Calculated properties

We ran rev-vdW-DF2 on atomic P adsorbed on Si-terminated C54-TiSi2(111) and found that its shortest bond from adsorbate P to surface Si is 2.26 Å and its shortest bond from adsorbate P to surface Ti is 2.60 Å.